Simulation summary

At the r2SCAN meta-GGA level, ZrMo3N6 (space group #31) shows a ρ_calc of 7.13 g cm⁻³, an E_hull (compound itself excluded from the hull) of -53 meV/atom, a cohesion energy of 6.00 eV/atom and a total DOS at the Fermi energy of 0.01 per eV per atom. At the r²SCAN+rVV10 level, SrY4Ga5 (space group #63) shows a modulus of rigidity (G) of 41 GPa and a Young's modulus of elasticity of 99 GPa. At the r2SCAN meta-GGA level, AuSbP2 (space group #122) shows an atomic volume of 23.8 Å³/atom. According to r2SCAN meta-GGA, the SrAs (11-20) surface (space group #189) has a surface energy of 0.69 J m-2.